crystal	symmetry	case	functional	result
Hf$_2$NbTiO$_8$	P$\bar{4}$2m	-1.5% biaxial strain in the (001) plane	SevenNet-0 (machine-learned potential)	energy relative to the unstrained cell 5.835 meV/atom; mean in-plane stress, positive in tension -5.754 GPa
InSbS$_4$	Cmmm	at 4 GPa	GGA-PBEsol	longest distance from S to its first shell of neighbours 2.610 Å; change in volume -5.475 %
AuNiPdSn	P3m1	-2.4% biaxial strain in the (11-20) plane	PET-MAD-S 1.6 (machine-learned potential)	volume 17.9 Å³/atom
LiBiZr$_2$S$_6$	Pmm2	-	GGA-PBEsol	density 3.867 g/cm³; mean distance to the nearest neighbour 2.442 Å; lattice constant a 4.145 Å; lattice constant b 9.839 Å; lattice constant c 6.220 Å; mean distance from the S site to its first shell of neighbours 2.531 Å